{"formula": "bare TiN(100)", "case": "Si atom (in H6NSi2; bonded to 3 H and N; one of 2 alike) of the adsorbed product of the step SiH3(NSi2H6) → SiH3* + NSi2H6*, coverage 0.86 per nm²", "xc": "RPBE ΔSCF on r2SCAN+rVV10 geometries", "remark": "its lab check passed, but had no case like this; the program warned about the relaxation's electronic state; the product may have lower forms", "core-level Si 2p3/2 binding energy (from the Fermi level, calibrated to one measured line) [eV]": 101.62}
{"formula": "clean (010)-oriented NiSi surface (Pnma convention, b shorter than a and c)", "case": "surface Si atom (bonded to 4 Ni and Si, and to Ru of the adsorbate; 0.2 Å above the adsorbate-free surface's top heavy atom; one of 2 alike) beside intact adsorbed RuCp2, adsorbed at a surface density of 0.89 × 10¹⁴ per cm²", "xc": "PBEsol ΔSCF on r2SCAN+rVV10 geometries", "remark": "its lab check passed, but had no case like this; the thin slab distorts; the surface is metastable, as it has a lower form; partly dissociated, with a bond stretched by over 18%", "core-level Si 2p3/2 binding energy (from the Fermi level, calibrated to one measured line) [eV]": 99.36, "core-level Si 2p3/2 binding-energy shift (relative to the substrate's own line) [eV]": -0.41}
{"formula": "Si0.5Ge0.5(100)-(2×1), with one Cl on each dimer atom", "case": "surface Si atom (bonded to Si and 2 Ge, and to N of the adsorbate; 1.9 Å below the adsorbate-free surface's top heavy atom) beside reacted Hf(NMe2)4 (turned into C8H24ClHfN4 (with Cl from the slab, on Si)), coverage 0.82 per nm²", "xc": "HSE06 ΔSCF on r2SCAN+rVV10 geometries", "remark": "its lab check passed, but had no case like this; one random arrangement of the alloy; other products may be lower; less sure, as electrons probably drifted into a level that the hole pulls down", "core-level Si 2p3/2 binding energy (from the vacuum level of the adsorbate-free surface, calibrated to one measured line) [eV]": 106.21, "core-level Si 2p3/2 binding-energy shift (relative to the substrate's own line) [eV]": 0.77}
{"formula": "OH-terminated m-HfO2(-111) (terminal OH: 2.3 nm⁻², bridging OH: 2.3 nm⁻²)", "case": "Si atom (in CH3Cl2Si; bonded to C and 2 Cl, and to O of the surface) of reacted SiMeCl3 (split into CH3Cl2Si (on Hf and O) and Cl (on Hf)), adsorbed at a surface density of 0.76 × 10¹⁴ per cm²", "xc": "PBEsol ΔSCF on r2SCAN+rVV10 geometries", "remark": "its lab check passed, but had no case like this; other products may be lower", "core-level Si 2p3/2 binding energy (from the vacuum level of the adsorbate-free surface, calibrated to one measured line) [eV]": 107.37}
{"formula": "bare Si(111), with adatoms and rest atoms (2×2)", "case": "surface Si atom (bonded to 3 Si, and to C of the adsorbate; 1.3 Å below the adsorbate-free surface's top heavy atom) beside reacted CO (inserted into a surface Si-Si bond), coverage 0.65 per nm²", "xc": "PBEsol ΔSCF on r2SCAN+rVV10 geometries", "remark": "the real surface's full reconstruction is left out; other products may be lower", "core-level Si 2p3/2 binding energy (from the vacuum level of the adsorbate-free surface, calibrated to one measured line) [eV]": 104.33, "core-level Si 2p3/2 binding-energy shift (relative to the substrate's own line) [eV]": 0.11}
{"formula": "α-quartz SiO2(0001) with 9.7 F per nm²", "case": "surface Si atom (bonded to 2 F and 2 O, and to O of the adsorbate; 1.2 Å below the adsorbate-free surface's top heavy atom) beside intact adsorbed MeOH, adsorbed at a surface density of 0.70 × 10¹⁴ per cm²", "xc": "r2SCAN ΔSCF on r2SCAN+rVV10 geometries", "remark": "its lab check passed, but had no case like this", "core-level Si 2p3/2 binding energy (from the vacuum level of the adsorbate-free surface, calibrated to one measured line) [eV]": 110.16, "core-level Si 2p3/2 binding-energy shift (relative to the substrate's own line) [eV]": 0.47, "initial-state part of the Si 2p3/2 shift (relative to the substrate's own line) [eV]": 0.18, "final-state (screening) part of the Si 2p3/2 shift (relative to the substrate's own line) [eV]": 0.29}
{"formula": "hydroxylated monoclinic ZrO2(-111), with 4.5 bridging OH per nm²", "case": "Si atom (in C4H13N2Si; bonded to H and 2 N, and to O of the surface) of the adsorbed product of the step O-H* + SiH(NMe2)3 → O-SiH(NMe2)2* + HNMe2, coverage 0.75 per nm²", "xc": "HSE06 ΔSCF on r2SCAN+rVV10 geometries", "remark": "its lab check passed, but had no case like this; the product may have lower forms", "core-level Si 2p3/2 binding energy (from the vacuum level of the adsorbate-free surface, calibrated to one measured line) [eV]": 106.08}
{"formula": "adsorbate-free Cu (100) facet", "case": "Si atom (bonded to N and 3 C) of intact adsorbed SiMe3(NMe2), adsorbed at a surface density of 0.99 × 10¹⁴ per cm²", "xc": "PBEsol ΔSCF on r2SCAN+rVV10 geometries", "remark": "its lab check passed, but had no case like this; the hole is probably overscreened in this small cell", "core-level Si 2p3/2 binding energy (from the Fermi level, calibrated to one measured line) [eV]": 101.10}
{"formula": "(111)-oriented CoSi2 with a bare surface ending in the atomic planes Si, Co, Si", "case": "surface Si atom (bonded to 3 Co and 2 Si, and to I and Hf of the adsorbate; level with the adsorbate-free surface's top heavy atom; one of 2 alike) beside reacted HfI4 (split into HfI3 (on Co and Si) and I (on Co and Si)), adsorbed at a surface density of 0.91 × 10¹⁴ per cm²", "xc": "PBEsol ΔSCF on r2SCAN+rVV10 geometries", "remark": "its lab check passed, but had no case like this; other products may be lower", "core-level Si 2p3/2 binding energy (from the Fermi level, calibrated to one measured line) [eV]": 99.44, "core-level Si 2p3/2 binding-energy shift (relative to the substrate's own line) [eV]": -0.13}
{"formula": "hydroxyl-covered (0001) face of alpha-Al2O3 bearing 15.3 bridged OH groups per square nanometre", "case": "Si atom (in a molecule with no bond to the surface; bonded to N and 3 C; one of 2 alike) of intact adsorbed SiMe3(NHSiMe3), adsorbed at a surface density of 0.73 × 10¹⁴ per cm²", "xc": "HSE06 ΔSCF on r2SCAN+rVV10 geometries", "remark": "its lab check passed, but had no case like this", "core-level Si 2p3/2 binding energy (from the vacuum level of the adsorbate-free surface, calibrated to one measured line) [eV]": 104.95}